amorphous-phase InGaZnO4, O atom (bonded to 2 In, 1 Ga and 1 Zn; 2.80 Å from the defect) at an O vacancy holding one H (charge +1; as H on metal; the missing O was bonded to 3 In and 1 Ga; nearest metals Ga at 1.9 Å, In at 2.2 Å, In at 2.4 Å, In at 2.6 Å and Ga at 3.6 Å) by LAK on r2SCAN geometries (remark: such values missed their lab check; a learned potential made the glass) -> quadrupole coupling C_Q of ¹⁷O 4.32 MHz
amorphous InGaZnO_x (In/Ga/Zn molar ratio 1/3/2), O atom (bonded to 2 In and 1 Ga; 2.92 Å from the defect) at interstitial H (charge -1; as H on metal; nearest metals In at 1.7 Å, Zn at 1.9 Å, Ga at 2.3 Å, Ga at 2.9 Å and In at 3.3 Å) by r²SCAN (remark: such values missed their lab check; a learned potential made the glass; usually not the lowest form at this charge) -> quadrupole coupling C_Q of ¹⁷O 3.05 MHz, field-gradient asymmetry η 0.87
amorphous In-Ga-Zn oxide (In:Ga:Zn = 4:2:3), O atom (bonded to 3 In and 1 Zn; to 3 In without the defect; 3.03 Å from the defect) at an O vacancy holding one H (charge -1; as H on metal; the missing O was bonded to 1 In, 1 Ga and 2 Zn; nearest metals Zn at 1.6 Å, In at 2.0 Å, In at 2.2 Å, Zn at 2.3 Å and Ga at 3.0 Å) by LAK on r2SCAN geometries (remark: such values missed their lab check; a learned potential made the glass; it may ionize in a larger cell; metals trap two of the electrons, and in HSE06 such forms are almost never as stable as charge +1) -> quadrupole coupling C_Q of ¹⁷O 3.30 MHz
amorphous indium zinc oxide with an atomic In:Zn ratio of 1:1, O atom (bonded to 4 In; 3.31 Å from the defect) at interstitial H (charge -1; as a hydroxyl; nearest metals Zn at 2.7 Å, In at 2.7 Å, In at 2.8 Å, Zn at 2.8 Å and In at 3.0 Å) by HSE06 on r2SCAN geometries (remark: such values missed their lab check; a learned potential made the glass; it may ionize in a larger cell; metals trap two of the electrons, and in HSE06 such forms are almost never as stable as charge +1; includes a lasting rearrangement of the glass) -> quadrupole coupling C_Q of ¹⁷O 1.92 MHz
amorphous indium gallium oxide with an atomic In:Ga ratio of 3:1, O atom (bonded to 3 In; to 4 In without the defect; 3.28 Å from the defect) at an O vacancy (charge +2; the missing O was bonded to 4 In; nearest metals In at 2.0 Å, In at 2.2 Å, In at 2.3 Å, In at 3.0 Å and Ga at 3.2 Å) by LAK on r2SCAN geometries (remark: such values missed their lab check; a learned potential made the glass) -> quadrupole coupling C_Q of ¹⁷O 3.77 MHz
amorphous In-Ga-Zn oxide (In:Ga:Zn = 1:2:1), O atom (bonded to 2 In and 1 Ga at 1.86 to 2.13 Å) (the lower in coupling of 2 such), defect-free, quenched sample 4 by r²SCAN (remark: such values missed their lab check; a learned potential made the glass) -> quadrupole coupling C_Q of ¹⁷O 4.50 MHz, field-gradient asymmetry η 0.38
amorphous gallium zinc oxide with an atomic Ga:Zn ratio of 1:5, O atom (bonded to 4 Zn at 1.89 to 2.19 Å), defect-free, melt-quenched sample 1 by LAK on r2SCAN geometries (remark: such values missed their lab check; a learned potential made the glass) -> quadrupole coupling C_Q of ¹⁷O -3.15 MHz
amorphous InGaZnO_x (In/Ga/Zn molar ratio 3/1/2), O atom (bonded to 3 In and 1 Zn; 3.33 Å from the defect) at an O vacancy (charge 0; the missing O was bonded to 3 In and 1 Zn; nearest metals Zn at 1.6 Å, In at 1.9 Å, In at 2.5 Å, In at 2.9 Å and In at 3.1 Å) by LAK on r2SCAN geometries (remark: such values missed their lab check; a learned potential made the glass; it may ionize in a larger cell; the sign means little, as η is near 1) -> quadrupole coupling C_Q of ¹⁷O -2.98 MHz
amorphous InGaZnO_x (In/Ga/Zn molar ratio 2/3/1), O atom (bonded to 2 In and 1 Ga; 1.66 Å from the defect) at interstitial H (charge -1; as a hydroxyl; nearest metals Zn at 2.4 Å, In at 2.5 Å, In at 2.5 Å, In at 2.6 Å and In at 2.9 Å) by HSE06 on r2SCAN geometries (remark: such values missed their lab check; a learned potential made the glass; metals trap two of the electrons, and in HSE06 such forms are almost never as stable as charge +1; includes a lasting rearrangement of the glass) -> quadrupole coupling C_Q of ¹⁷O 4.59 MHz
amorphous gallium zinc oxide with an atomic Ga:Zn ratio of 5:1, O atom (bonded to 3 Ga and 1 Zn; 3.35 Å from the defect) at interstitial H (charge -1; as a hydroxyl; nearest metals Ga at 2.3 Å, Ga at 2.4 Å, Ga at 2.4 Å, Ga at 2.9 Å and Ga at 3.0 Å) by LAK on r2SCAN geometries (remark: such values missed their lab check; a learned potential made the glass; metals trap two of the electrons, and in HSE06 such forms are almost never as stable as charge +1) -> quadrupole coupling C_Q of ¹⁷O 4.43 MHz
amorphous In-Zn oxide (In:Zn = 1:3), O atom (bonded to 1 In and 3 Zn at 1.92 to 2.14 Å), defect-free, quenched sample 2 by r²SCAN (remark: such values missed their lab check; a learned potential made the glass) -> quadrupole coupling C_Q of ¹⁷O -2.31 MHz, field-gradient asymmetry η 0.24
amorphous InGaZnO_x (In/Ga/Zn molar ratio 2/1/1), O atom (bonded to 1 In, 1 Ga and 1 Zn at 1.86 to 2.12 Å), defect-free, melt-quenched sample 7 by r2SCAN with semicore states (remark: such values missed their lab check; a learned potential made the glass) -> quadrupole coupling C_Q of ¹⁷O 3.33 MHz
amorphous In-Ga oxide (In:Ga = 1:1), O atom (bonded to 2 In and 2 Ga at 1.89 to 2.30 Å), defect-free, quenched sample 2 by r²SCAN (remark: such values missed their lab check; a learned potential made the glass) -> quadrupole coupling C_Q of ¹⁷O 1.68 MHz, field-gradient asymmetry η 0.79
amorphous Ga2O3, O atom (bonded to 3 Ga; 2.32 Å from the defect) at interstitial H (charge +1; as a hydroxyl; nearest metals Ga at 2.3 Å, Ga at 2.4 Å, Ga at 2.5 Å, Ga at 2.7 Å and Ga at 3.1 Å) by LAK on r2SCAN geometries (remark: such values missed their lab check; a learned potential made the glass) -> quadrupole coupling C_Q of ¹⁷O 5.00 MHz
amorphous InGaZnO_x (In/Ga/Zn molar ratio 5/1/3), O atom (bonded to 1 In, 1 Ga and 1 Zn; to 2 In, 1 Ga and 1 Zn without the defect; 2.85 Å from the defect) at an O vacancy (charge +2; the missing O was bonded to 3 In; nearest metals In at 2.1 Å, In at 2.4 Å, In at 2.5 Å, Ga at 3.1 Å and Zn at 3.5 Å) by HSE06 on r2SCAN geometries (remark: such values missed their lab check; a learned potential made the glass) -> quadrupole coupling C_Q of ¹⁷O 5.01 MHz
amorphous InGaZnO_x (In/Ga/Zn molar ratio 2/1/2), O atom (bonded to 2 Ga and 2 Zn at 1.84 to 2.29 Å), defect-free, melt-quenched sample 4 by LAK on r2SCAN geometries (remark: such values missed their lab check; a learned potential made the glass) -> quadrupole coupling C_Q of ¹⁷O 2.86 MHz